First-principles data

Task: estimate the r2SCAN+U+rVV10 result for Co(H₂PO₂)Cl·H₂O [Pbca, #61].
Answer: effective mass of electrons in the layer plane 49 mₑ, conduction-band density-of-states effective mass 27 mₑ, effective conduction band density of states (300 K) 3.5e+21 cm^-3, ΔE to next CB (same spin) 0.00 eV, hole eff. mass 9.0 mₑ and in-plane hole effective mass m*h,∥ 6.9 mₑ

Q: What does r2SCAN+U+rVV10 give for CoPdCl₄ [C2/c, #15]?
A: The effective mass of electrons in the layer plane is 1.6 mₑ, the conduction-band density-of-states effective mass is 4.3 mₑ, the effective conduction band density of states (300 K) is 2.2e+20 cm^-3, the ΔE to next CB (same spin) is 0.03 eV, the hole eff. mass is 9.5 mₑ and the in-plane hole effective mass m*h,∥ is 6.8 mₑ.

Task: estimate the r2SCAN+rVV10 result for NpSe₂BrCl [P1̄, #2].
Answer: effective mass of electrons in the layer plane 11 mₑ, conduction-band density-of-states effective mass 6.7 mₑ, effective conduction band density of states (300 K) 4.3e+20 cm^-3, ΔE to next CB (same spin) 0.01 eV, hole eff. mass 25 mₑ and in-plane hole effective mass m*h,∥ 24 mₑ

Q: What does r2SCAN+rVV10 give for RbTl₂SF [P2₁/m, #11]?
A: The effective mass of electrons in the layer plane is 0.40 mₑ, the conduction-band density-of-states effective mass is 1.0 mₑ, the effective conduction band density of states (300 K) is 2.6e+19 cm^-3, the splitting between the lowest and second-lowest conduction bands is 0.51 eV, the hole eff. mass is 1.5 mₑ and the in-plane hole effective mass m*h,∥ is 1.3 mₑ.

Q: What does r2SCAN+rVV10 give for YPSe2S2 [P-1]?
A: The effective mass of electrons in the layer plane is 0.72 mₑ, the conduction-band density-of-states effective mass is 1.6 mₑ, the effective conduction band density of states (300 K) is 5.3e+19 cm^-3, the splitting between the lowest and second-lowest conduction bands is 0.48 eV, the hole eff. mass is 2.1 mₑ and the in-plane hole effective mass m*h,∥ is 1.7 mₑ.

Q: What does r2SCAN+rVV10 give for Mg(NH₃)(H₅BN)₂ [P2₁/c, #14]?
A: The effective mass of electrons in the layer plane is 1.2 mₑ, the conduction-band density-of-states effective mass is 3.4 mₑ, the effective conduction band density of states (300 K) is 1.6e+20 cm^-3, the splitting between the lowest and second-lowest conduction bands is 0.00 eV, the hole eff. mass is 3.9 mₑ and the in-plane hole effective mass m*h,∥ is 2.8 mₑ.

Task: estimate the r2SCAN+U+rVV10 result for Mn₃FeCl₈ [C2/m, #12].
Answer: effective mass of electrons in the layer plane 3.2 mₑ, conduction-band density-of-states effective mass 8.1 mₑ, effective conduction band density of states (300 K) 5.8e+20 cm^-3, ΔE to next CB (same spin) 0.18 eV, hole eff. mass 9.8 mₑ and in-plane hole effective mass m*h,∥ 6.6 mₑ

Q: What does r2SCAN+rVV10 give for PtSnF₆ [C2/m, #12]?
A: The effective mass of electrons in the layer plane is 1.6 mₑ, the conduction-band density-of-states effective mass is 5.2 mₑ, the effective conduction band density of states (300 K) is 3e+20 cm^-3, the splitting between the lowest and second-lowest conduction bands is 2.52 eV, the hole eff. mass is 12 mₑ and the in-plane hole effective mass m*h,∥ is 19 mₑ.

Q: What does r2SCAN+rVV10 give for Y3ScO4Br4 [Amm2]?
A: The effective mass of electrons in the layer plane is 4.0 mₑ, the conduction-band density-of-states effective mass is 4.4 mₑ, the effective conduction band density of states (300 K) is 2.3e+20 cm^-3, the splitting between the lowest and second-lowest conduction bands is 0.43 eV, the hole eff. mass is 1.7 mₑ and the in-plane hole effective mass m*h,∥ is 2.4 mₑ.

Task: estimate the r2SCAN+rVV10 result for C₁₆H₃₆Ag₂N₈O₈ [P1̄, #2].
Answer: effective mass of electrons in the layer plane 1.3 mₑ, conduction-band density-of-states effective mass 1.2 mₑ, effective conduction band density of states (300 K) 3.3e+19 cm^-3, splitting between the lowest and second-lowest conduction bands 0.51 eV, hole eff. mass 12 mₑ and in-plane hole effective mass m*h,∥ 8.2 mₑ

Q: What does r2SCAN+rVV10 give for C₂₈H₂₄Co₂N₆O₁₂ [P1̄, #2]?
A: The effective mass of electrons in the layer plane is 2.5 mₑ, the conduction-band density-of-states effective mass is 4.7 mₑ, the effective conduction band density of states (300 K) is 2.5e+20 cm^-3, the ΔE to next CB (same spin) is 0.14 eV, the hole eff. mass is 31 mₑ and the in-plane hole effective mass m*h,∥ is 21 mₑ.

Q: What does r2SCAN+rVV10 give for CaCe₂I₆ [C2/m, #12]?
A: The effective mass of electrons in the layer plane is 24 mₑ, the conduction-band density-of-states effective mass is 21 mₑ, the effective conduction band density of states (300 K) is 2.3e+21 cm^-3, the ΔE to next CB (same spin) is 0.00 eV, the hole eff. mass is 6.3 mₑ and the in-plane hole effective mass m*h,∥ is 5.1 mₑ.

Task: estimate the r2SCAN+rVV10 result for In₂ZrSe₃ [P2₁/m, #11].
Answer: effective mass of electrons in the layer plane 0.57 mₑ, conduction-band density-of-states effective mass 2.5 mₑ, effective conduction band density of states (300 K) 1e+20 cm^-3, splitting between the lowest and second-lowest conduction bands 0.00 eV, hole eff. mass 0.37 mₑ and in-plane hole effective mass m*h,∥ 0.29 mₑ

Task: estimate the r2SCAN+rVV10 result for VS2I2 [P-1].
Answer: effective mass of electrons in the layer plane 6.1 mₑ, conduction-band density-of-states effective mass 7.6 mₑ, effective conduction band density of states (300 K) 5.3e+20 cm^-3, ΔE to next CB (same spin) 0.17 eV, hole eff. mass 3.8 mₑ and in-plane hole effective mass m*h,∥ 3.9 mₑ

Q: What does r2SCAN+rVV10 give for LiHCO₃ [P1̄, #2]?
A: The effective mass of electrons in the layer plane is 2.2 mₑ, the conduction-band density-of-states effective mass is 4.9 mₑ, the effective conduction band density of states (300 K) is 2.7e+20 cm^-3, the splitting between the lowest and second-lowest conduction bands is 0.49 eV, the hole eff. mass is 3.4 mₑ and the in-plane hole effective mass m*h,∥ is 4.5 mₑ.

Task: estimate the r2SCAN+rVV10 result for KNbO(SeO3)2 [Cmc21].
Answer: effective mass of electrons in the layer plane 1.9 mₑ, conduction-band density-of-states effective mass 6.3 mₑ, effective conduction band density of states (300 K) 4e+20 cm^-3, splitting between the lowest and second-lowest conduction bands 0.01 eV, hole eff. mass 3.1 mₑ and in-plane hole effective mass m*h,∥ 3.2 mₑ

Q: What does r2SCAN+rVV10 give for C₂₂H₂₄N₆O₁₂Zn₂ [P1̄, #2]?
A: The effective mass of electrons in the layer plane is 12 mₑ, the conduction-band density-of-states effective mass is 10 mₑ, the effective conduction band density of states (300 K) is 8.1e+20 cm^-3, the splitting between the lowest and second-lowest conduction bands is 0.01 eV, the hole eff. mass is 36 mₑ and the in-plane hole effective mass m*h,∥ is 34 mₑ.

Q: What does r2SCAN+rVV10 give for TlH₂SCl [Pmma, #51]?
A: The effective mass of electrons in the layer plane is 0.29 mₑ, the conduction-band density-of-states effective mass is 0.41 mₑ, the effective conduction band density of states (300 K) is 6.6e+18 cm^-3, the splitting between the lowest and second-lowest conduction bands is 0.37 eV, the hole eff. mass is 0.56 mₑ and the in-plane hole effective mass m*h,∥ is 0.41 mₑ.

Task: estimate the r2SCAN+rVV10 result for In(NH₃)(NH₂)F₂ [P2₁/c, #14].
Answer: effective mass of electrons in the layer plane 0.44 mₑ, conduction-band density-of-states effective mass 0.44 mₑ, effective conduction band density of states (300 K) 7.4e+18 cm^-3, splitting between the lowest and second-lowest conduction bands 2.21 eV, hole eff. mass 2.6 mₑ and in-plane hole effective mass m*h,∥ 1.8 mₑ

Task: estimate the r2SCAN+rVV10 result for RbLiPbS₂ [C2/m, #12].
Answer: effective mass of electrons in the layer plane 0.32 mₑ, conduction-band density-of-states effective mass 0.42 mₑ, effective conduction band density of states (300 K) 6.9e+18 cm^-3, splitting between the lowest and second-lowest conduction bands 0.81 eV, hole eff. mass 2.4 mₑ and in-plane hole effective mass m*h,∥ 3.7 mₑ

Task: estimate the r2SCAN+rVV10 result for CaHgI4 [P2/m].
Answer: effective mass of electrons in the layer plane 0.46 mₑ, conduction-band density-of-states effective mass 1.1 mₑ, effective conduction band density of states (300 K) 2.7e+19 cm^-3, splitting between the lowest and second-lowest conduction bands 2.86 eV, hole eff. mass 1.3 mₑ and in-plane hole effective mass m*h,∥ 1.0 mₑ

Task: estimate the r2SCAN+U+rVV10 result for MoAs₂O₇ [P2₁/c, #14].
Answer: effective mass of electrons in the layer plane 1.9 mₑ, conduction-band density-of-states effective mass 4.7 mₑ, effective conduction band density of states (300 K) 2.6e+20 cm^-3, splitting between the lowest and second-lowest conduction bands 0.00 eV, hole eff. mass 3.5 mₑ and in-plane hole effective mass m*h,∥ 2.4 mₑ

Task: estimate the r2SCAN+rVV10 result for TmSCl [Pmmn, #59].
Answer: effective mass of electrons in the layer plane 0.70 mₑ, conduction-band density-of-states effective mass 0.89 mₑ, effective conduction band density of states (300 K) 2.1e+19 cm^-3, splitting between the lowest and second-lowest conduction bands 0.09 eV, hole eff. mass 0.81 mₑ and in-plane hole effective mass m*h,∥ 0.54 mₑ

Q: What does r2SCAN+rVV10 give for TlAuBr₆ [P1̄, #2]?
A: The effective mass of electrons in the layer plane is 1.1 mₑ, the conduction-band density-of-states effective mass is 2.4 mₑ, the effective conduction band density of states (300 K) is 9.5e+19 cm^-3, the splitting between the lowest and second-lowest conduction bands is 0.59 eV, the hole eff. mass is 3.4 mₑ and the in-plane hole effective mass m*h,∥ is 2.7 mₑ.

Task: estimate the r2SCAN+U+rVV10 result for MnAu₂F₈ [P1̄, #2].
Answer: effective mass of electrons in the layer plane 2.4 mₑ, conduction-band density-of-states effective mass 6.4 mₑ, effective conduction band density of states (300 K) 4.1e+20 cm^-3, ΔE to next CB (same spin) 0.08 eV, hole eff. mass 12 mₑ and in-plane hole effective mass m*h,∥ 7.9 mₑ

Task: estimate the r2SCAN+rVV10 result for C₃HF₆KO₄S₂ [C2/c, #15].
Answer: effective mass of electrons in the layer plane 1.9 mₑ, conduction-band density-of-states effective mass 3.0 mₑ, effective conduction band density of states (300 K) 1.3e+20 cm^-3, splitting between the lowest and second-lowest conduction bands 0.00 eV, in-plane hole effective mass m*h,∥ 41 mₑ and valence band DOS mass 20 mₑ

Q: What does r2SCAN+rVV10 give for NpO2(CO3) [Imm2]?
A: The effective mass of electrons in the layer plane is 37 mₑ, the conduction-band density-of-states effective mass is 28 mₑ, the effective conduction band density of states (300 K) is 3.8e+21 cm^-3, the ΔE to next CB (same spin) is 0.28 eV, the hole eff. mass is 29 mₑ and the in-plane hole effective mass m*h,∥ is 19 mₑ.

Q: What does r2SCAN+rVV10 give for Sn₂S₃ [P2₁/m, #11]?
A: The effective mass of electrons in the layer plane is 0.43 mₑ, the conduction-band density-of-states effective mass is 0.85 mₑ, the effective conduction band density of states (300 K) is 2e+19 cm^-3, the splitting between the lowest and second-lowest conduction bands is 0.00 eV, the hole eff. mass is 0.36 mₑ and the in-plane hole effective mass m*h,∥ is 0.41 mₑ.

Task: estimate the r2SCAN+rVV10 result for YTeBr [Pmmn, #59].
Answer: effective mass of electrons in the layer plane 0.84 mₑ, conduction-band density-of-states effective mass 1.7 mₑ, effective conduction band density of states (300 K) 5.7e+19 cm^-3, splitting between the lowest and second-lowest conduction bands 0.00 eV, hole eff. mass 0.52 mₑ and in-plane hole effective mass m*h,∥ 0.35 mₑ

Q: What does r2SCAN+rVV10 give for NaBNH₅ [Pbca, #61]?
A: The effective mass of electrons in the layer plane is 0.73 mₑ, the conduction-band density-of-states effective mass is 0.72 mₑ, the effective conduction band density of states (300 K) is 1.5e+19 cm^-3, the splitting between the lowest and second-lowest conduction bands is 0.34 eV, the hole eff. mass is 5.0 mₑ and the in-plane hole effective mass m*h,∥ is 4.2 mₑ.

Task: estimate the r2SCAN+rVV10 result for C₁₂H₁₀O₂PbS₂ [P2₁/c, #14].
Answer: effective mass of electrons in the layer plane 0.48 mₑ, conduction-band density-of-states effective mass 1.1 mₑ, effective conduction band density of states (300 K) 3e+19 cm^-3, splitting between the lowest and second-lowest conduction bands 0.38 eV, hole eff. mass 1.6 mₑ and in-plane hole effective mass m*h,∥ 1.1 mₑ

Task: estimate the r2SCAN+rVV10 result for Y₂SnCl₈ [C2/m, #12].
Answer: effective mass of electrons in the layer plane 1.3 mₑ, conduction-band density-of-states effective mass 1.4 mₑ, effective conduction band density of states (300 K) 4.3e+19 cm^-3, splitting between the lowest and second-lowest conduction bands 0.34 eV, hole eff. mass 3.0 mₑ and in-plane hole effective mass m*h,∥ 2.7 mₑ